First-principles data

According to r2SCAN's harmonic phonons, zinc-blende BeS [F-43m] has a zero-point renormalization of the band gap at fixed lattice parameters (r2SCAN phonons) of -208 meV and a band gap renormalization at 300 K (fixed lattice, r2SCAN phonons) of -255 meV.